Simulation summary

Ga on Si's site next to interstitial C in diamond cubic Si (space group Fd-3m) (charge 0, spin 1/2, about C2v symmetry, nucleus: Si with 4 Si at 2.34 to 2.36 Å, 5.25 Å from the atom with the most spin, mean of 4 alike) was studied in DD-PBE0 on HSE06 geometries (remark: the isotropic part lacks core polarization), where its ²⁹Si Fermi contact term equals -13.0 MHz and its ²⁹Si anisotropic hyperfine parameter b (with A∥ = a + 2b) equals -1.46 MHz.